First-principles data

| Crystal | Symmetry | Method | Elastic Debye temperature [K] |
|---|---|---|---|
| VTaN$_{2}$ | Pmm2 | PBEsol | 735.7 |
| MoReO$_{6}$ | P4/mnc | MACE-MPA-0 (machine-learned potential) | 591.1 |